[r²SCAN+rVV10] a-Si3N4 slab terminated by NH2 (4.3 nm⁻²) and NH (4.3 nm⁻²), reaction MoO2Br2 → MoO2Br2* (in which the surface's Si-N bond parts) at a full inhibitor layer of acetic acid (bound by AcOH + NH2* → C2H3O2* + NH3; 4.3 per nm²), A = 1.16 nm² per cell (remark: one patch of a glass that a learned potential made; the slab has a lower form): reacting O-Si distance at the transition state = 1.83 Å, reacting Si-N distance at the transition state = 2.10 Å, reacting Mo-N distance at the transition state = 2.10 Å